formula  space group  system  theory  remark  work function Φ [eV]
TiNiAg  I4mm  (110) surface, 13.4 Å film  HSE06  -  4.4
TiSbSe4  -  sheet  vdW-DF3-opt1  -  5.7
Zn2Au2LaMg(11-20) surface  P-3m1, No. 164  8.9 Å film  vdW-DF3-opt1  -  4.0
Pd2AsTe(100) surface  P21/c, No. 14  8.1 Å film  vdW-DF-cx  -  4.8
Sr2AgZn  Amm2  (010) surface, 6.8 Å film  PBEsol  -  3.1
Sn4Zn2Sr3  -  (110) film, about 9 Å thick (on the ordered crystal's own axes)  PBEsol  -  3.2
Ni2PdPt2Fe5(110) surface  Pmmm, No. 47  6.4 Å film  r2SCAN  -  4.9
In2PtSc(100) surface  I4/mmm, No. 139  9.0 Å film  PBEsol  -  4.1
BaIn3Bi  -  (100) film, about 7 Å thick  PBEsol+D3(BJ)  -  3.6
FeSb2 (iron diantimonide)  Pnnm, No. 58  (010) facet, 6.4 Å film  PBEsol  -  4.7
Al2Mo3Ti3(10-10) surface  R32, No. 155  8.1 Å film  HISS  -  3.9
Ni2Cr(001) surface  I4/mmm, No. 139  16.0 Å film  MVS  -  4.5
BiSn2Au6(001) surface  C2/c, No. 15  3.5 Å film  PBEsol  doubtful  4.6
CoFe5Mn2(11-20) surface  P-6m2, No. 187  4.9 Å film  PBEsol  doubtful: the cells may differ in a second way, such as a distortion that only some of them made, so their differences needn't come from the stated change  3.9
Ni2MgAs(010) surface  Cmcm, No. 63  9.6 Å film  mTASK  -  3.3
Hf2ZrS4Te2  C2/m  sheet, 2 layers  rVV10  -  5.2
Sc2GeTe4(001) surface  P-1, No. 2  6.4 Å film  HSE03+SOC  doubtful  5.6
ScGe2 (scandium digermanide)  Cmcm, No. 63  (001) facet, 5.7 Å film  r2SCAN+SOC  -  3.9
Ni6Pt2Fe(001) surface  C2/m, No. 12  7.2 Å film  HSE06  -  4.7
AlCu2Ta(110) surface  P4mm, No. 99  6.0 Å film  HSE06  -  4.3
V2Sn  I4/mmm  (100) surface, 8.1 Å film  r2SCAN+rVV10  -  3.9
Al2Ni(100) surface  I4/mmm, No. 139  10.0 Å film  mBEEF  -  4.7
Pd11V(010) surface  Cmmm, No. 65  17.4 Å film  r2SCAN  -  4.9
Rh2InSn  -  (100) film, about 9 Å thick ({110} on the underlying cubic axes), with Ga for the outermost In  vdW-DF3-opt1  -  4.8
Zn7Ta6(10-11) surface  R-3m, No. 166  4.3 Å film  HSE06  -  4.1
Ba2O  P4/nmm  (100) surface, 12.6 Å film  MS-PBEl  -  1.9
Y2Ni6B  Fm-3m  (111) surface, 8.9 Å film  r2SCAN  -  3.6
TaV5C4  C2/m  (100) surface, 12.3 Å film  HSE06  -  4.4
Sn2Al3CoY3(10-10) surface  P-62m, No. 189  12.4 Å film  LDA  -  3.7
SnZr2(100) surface  P4/nmm, No. 129  8.1 Å film  r2SCAN+rVV10  -  3.9
ZnCaBa(110) surface  P4/mmm, No. 123  10.9 Å film  LDA  -  1.5
ordered TiTa0.5Nb1.5(100) surface  P-1, No. 2  10.4 Å film  r2SCAN+D3(BJ)-ATM  -  3.9